MgSc3Ag2 (space group P4/mmm) by HSE -> bulk modulus 66 GPa
SrZnSn (space group P6_3/mmc) by PET-OMat-S (machine-learned potential) -> bulk modulus 35 GPa
InAlGa2Sb4 (space group Amm2) by PET-OMAD-S (machine-learned potential) -> bulk modulus 48 GPa
K2Li2SrP2 (space group R-3m) by MACE-MPA-0 (machine-learned potential) -> bulk modulus 17 GPa
H-lanthanum borate (space group P2_1/m) by GGA-PBEsol -> bulk modulus 110 GPa
Sc2InAlN4 (space group R3m) by GGA-PBEsol -> bulk modulus 213 GPa
Ca2Ga2O5 (space group Fmmm) by GGA-PBEsol -> bulk modulus 130 GPa
HfTaNi4Si4 (space group Cmmm) by HSEsol -> bulk modulus 215 GPa
SnPt3O8 (space group C2/m) by r²SCAN -> bulk modulus 217 GPa
YNiAgZn (space group R3m) by GGA-PBEsol -> bulk modulus 90 GPa
MgCuInSn (space group P3m1) by GGA-PBEsol -> bulk modulus 58 GPa
LiBaSb (space group P-6m2) by GGA-PBEsol -> bulk modulus 32 GPa